Simulation summary

With DD-PBE0 on HSE06 geometries, we obtain for the Be–H complex (Be_Si–H_i) in 4H-SiC (space group P63mc) (4H host, S = 1/2 center on the quasi-cubic silicon lattice site, net charge 0, near-C1 geometry) a net unpaired spin on all beryllium atoms combined of 0.04 electrons, a net unpaired spin on all carbon atoms combined of 0.91 electrons, a net unpaired spin on all hydrogen atoms combined of 0.00 electrons and a net unpaired spin on all silicon atoms combined of 0.05 electrons.

Calculations on the Be–Sn complex (Be_C–Sn_C) in C (space group Fd-3m) (spin-1/2 defect with charge -1 in a roughly C_3v configuration) with HSE06 yield a net unpaired spin on all beryllium atoms combined of 0.22 electrons, a net unpaired spin on all carbon atoms combined of 0.57 electrons and a net unpaired spin on all tin atoms combined of 0.21 electrons.